- ordered Hf0.5Zr0.5Pd2In (space group P-6m2): GGA-PBEsol (remark: without LO-TO splitting) top zone-centre optical mode 207 1/cm
- Cd4Hg2Se5Te (space group Cm), neutral Se vacancy (site 3 of 5), 36-atom cell: GW (G₀W₀@r2SCAN) theoretical largest spacing between adjacent energy levels near the Fermi level 0.948 eV, theoretical highest occupied to lowest unoccupied eigenvalue gap 0.948 eV
- Mn2Pd5Sb (space group Pbam), neutral Pd vacancy (site 2 of 3), 32-atom cell: GGA-PBEsol average outward displacement of the defect's nearest neighbors -0.047 Å, largest displacement of a host atom 0.178 Å
- NpSi3 (space group P4/mmm), neutral silicon vacancy (VSi) (site 2 of 2), 32-atom cell: GGA-PBEsol DOS within ~0.4 eV of EF 1.256 states/eV per atom, spin polarization around the Fermi energy 0.54 %, maximum local spin moment 2.464 μB
- La3Cu (space group Pnma), potassium on the lanthanum site (KLa) (15-fold site), 1 in 24: r2SCAN+SOC DOS within ~0.4 eV of EF 1.187 states/eV per atom
- hexagonal YGaO3 (space group P63cm), Se substituting for Ga, 1 in 6: r²SCAN (remark: doubtful: differences from other cells or methods may come from unequal k-meshes, smearings or other settings) maximum local spin moment 0.230 μB
- Cu3AsS4 (space group P-43m), iron on the arsenic site (FeAs), 1 in 4: HISS DOS within ~0.4 eV of EF 0.280 states/eV per atom, spin polarization around the Fermi energy 47.41 %, total spin magnetic moment of the cell 3.003 μB, maximum local spin moment 3.885 μB
- SrSiV2O8 (space group P-3): GAM (remark: doubtful: the cell is unstable against strain in DFT) elastic tensor component C44 38.16 GPa, VRH Poisson's ratio 0.299, longitudinal acoustic velocity (polycrystalline average) 6.348 km s⁻¹, polycrystalline shear wave velocity 3.396 km s⁻¹, θD from the mean sound velocity 470.9 K
- Ca2HfTaN4 (space group P2/m), neutral interstitial nitrogen (N(i)), 32-atom cell, from the pure elements: MACE-MPA-0 (machine-learned potential) defect formation energy 2.57 eV
- cubic CsFeF3, neutral cesium vacancy (VCs), 35-atom cell: r²SCAN (remark: doubtful: the cells may differ in a second way, such as a distortion that only some of them made, so their differences needn't come from the stated change) DOS within ~0.4 eV of EF 0.285 states/eV per atom
- (100) VRuNiGa surface (space group I-4m2), 7.6 Å film: mBEEF work function 4.75 eV
- CsBr2 (space group I4/mmm), (100) surface, 12.2 Å film: r²SCAN theoretical min. direct gap 1.330 eV
- Ti3InS6 (space group P-3m1), neutral titanium vacancy (VTi) (site 2 of 2), 30-atom cell, from the pure elements: PET-OMat-S (machine-learned potential) (remark: doubtful: it includes the strain energy of another functional's geometry) defect formation energy 3.26 eV
- (010) ordered Sn0.5Ge0.5Se0.5Te0.5 surface (space group Cc), 12.6 Å film: DFT-LDA ionisation energy 4.84 eV
- (100) Mn4RhCo3 surface (space group I4/mmm), 10.1 Å film: AM05 (remark: doubtful: it includes the strain energy of another functional's geometry) E_surf 2.94 J/m2
- (10-10) Sr6RhGa2 surface (space group P-62m), 22.9 Å film: r2SCAN+SOC work function 2.42 eV
- CsK2ScP2O8 (space group P-3m1), calcium on the potassium site (CaK), 1 in 4: r²SCAN substitution energy E_sub 1.22 eV
- CaPdNiP2, (100) film, about 8 Å thick, with Sr for the outermost Ca: PBEsol+DMFT theoretical energy band gap 0.00 eV
- Ti4C2SnPb (space group P2/m): r²SCAN DOS within ~0.4 eV of EF 0.600 states/eV per atom, arithmetic mean of the Voigt and Reuss shear moduli 62.82 GPa, Young's modulus (Voigt–Reuss–Hill average) 162.2 GPa, mixing enthalpy with respect to R-3m Ti2CSn and R-3m Ti2CPb 3.771 meV/atom, VRH Poisson's ratio 0.291, longitudinal acoustic velocity (polycrystalline average) 5.409 km s⁻¹
- MoCr2 (space group Fd-3m): TM DOS within ~0.4 eV of EF 1.299 states/eV per atom
- AgAl6 (space group R-3m), lithium on the silver site (LiAg), 1 in 4: SOGGA DOS within ~0.4 eV of EF 0.345 states/eV per atom
- TaSbO5 (space group Pmc21): GGA-PBEsol polycrystalline shear wave velocity 3.224 km s⁻¹, θD from the mean sound velocity 448.8 K
- TiTaC (space group R3m): DFT-LDA DOS within ~0.4 eV of EF 0.673 states/eV per atom
- LiHAlPO5 (space group P-1), Ge substituting for P, 1 in 4: r2SCAN+D3(BJ) substitution energy E_sub 5.69 eV
- LaPt2ZnSi (space group P4/nmm), (100) surface, 6.3 Å film: GGA-PBEsol E_surf 1.27 J/m2
- Mg3Au2Zn2 (space group Cmmm), neutral gold vacancy (VAu), 28-atom cell, from the pure elements: AM05 (remark: doubtful: it includes the strain energy of another functional's geometry) defect formation energy 1.65 eV
- CaCd2TeO6 (space group R3): GGA-PBEsol theoretical energy band gap 1.60 eV
- (001) MgRhIn2 surface (space group Cmcm), 4.2 Å film: r²SCAN E_surf 1.07 J/m2
- (001) TeSe surface (space group P212121), 11.0 Å film: DFT-LDA (remark: doubtful: it includes the strain energy of another functional's geometry) E_surf 0.33 J/m2
- InGa4AsSb4 (space group R3m), (11-20) surface, 6.5 Å film: HSE EA 4.41 eV
- YbCuSb2, (100) film, about 13 Å thick, with Lu for the outermost Yb: HSE work function 4.32 eV
- Ti3W5 (space group C2/m), neutral Ti-on-W antisite (next to 2 Ti and 6 W), 24-atom cell: r²SCAN DOS within ~0.4 eV of EF 0.976 states/eV per atom